Q: What does r2SCAN give for CoPdPt4 [P4/mmm]?
A: The nearest neighbours (Co–Pt) is 2.63 Å, the nearest neighbours (Pd–Pd) is 2.73 Å and the nearest neighbours (Pt–Pt) is 2.73 Å.

Q: What does r2SCAN give for Eu4CmS5 [I4/mmm]?
A: The nearest neighbours (Cm–S) is 2.83 Å and the nearest neighbours (Eu–S) is 2.89 Å.

Q: What does r2SCAN give for AgAu5Zn6 [Immm]?
A: The nearest neighbours (Au–Zn) is 2.68 Å and the nearest neighbours (Ag–Zn) is 2.76 Å.

Q: What does r²SCAN+U give for KSr2NpCl8 [P2/m]?
A: The nearest neighbours (Np–Cl) is 2.74 Å, the nearest neighbours (Sr–Cl) is 2.84 Å and the nearest neighbours (K–Cl) is 3.00 Å.

Task: estimate the r2SCAN result for YIr2B2 [Fddd].
Answer: nearest neighbours (Ir–B) 2.07 Å and nearest neighbours (Y–B) 2.97 Å

Task: estimate the r2SCAN result for Zr3Ir2Au3 [P-62m].
Answer: nearest neighbours (Zr–Ir) 2.74 Å and nearest neighbours (Au–Au) 2.88 Å

Task: estimate the r2SCAN result for Zr3RhPt2Zn2Al [Amm2].
Answer: nearest neighbours (Rh–Al) 2.49 Å, nearest neighbours (Rh–Zn) 2.60 Å, nearest neighbours (Pt–Al) 2.66 Å and nearest neighbours (Zr–Pt) 2.80 Å

Task: estimate the r²SCAN+U result for chromium(III) tantalate [Pbcn].
Answer: nearest neighbours (Ta–O) 1.90 Å and nearest neighbours (Cr–O) 2.01 Å

Q: What does r2SCAN give for Ca3Ni7Zn2 [R-3m]?
A: The nearest neighbours (Ni–Zn) is 2.45 Å, the nearest neighbours (Ni–Ni) is 2.48 Å, the nearest neighbours (Ca–Ni) is 2.89 Å and the nearest neighbours (Ca–Zn) is 2.93 Å.

Q: What does r2SCAN give for Pt7Ag3 [Amm2]?
A: The nearest neighbours (Pt–Pt) is 2.75 Å, the nearest neighbours (Ag–Ag) is 2.80 Å and the nearest neighbours (Pt–Ag) is 2.80 Å.

Q: What does r2SCAN give for La2UPuN6 [P21/c]?
A: The nearest neighbours (Pu–N) is 1.94 Å, the nearest neighbours (U–N) is 2.08 Å and the nearest neighbours (La–N) is 2.46 Å.

Task: estimate the r2SCAN result for Rb3Pa2UN6 [C2/m].
Answer: nearest neighbours (U–N) 2.29 Å, nearest neighbours (Pa–N) 2.32 Å and nearest neighbours (Rb–N) 3.11 Å